Simulation summary

Compound & System & Functional & Remark & Binding energy with respect to atomic S (positive = exothermic binding) at E$_F$ = E$_V$ of amorphous InGaZnO$_4$ [eV] \\
\hline
oxygen-vacancy–sulfur complex near the interface of an amorphous Al$_2$O$_3$ film on amorphous InGaZnO$_4$ & 5.1 Å into the amorphous Al2O3 from interface 1 & HSE06 hybrid DFT & one site in one model; a nearby site is lower; a lower state of another sort isn't counted; a lower structure may be missing; the passivant doesn't stay bonded at the defect; the defect moves or rebonds away from this site; an unsure charge correction; not checked against measurements & 7.58 \\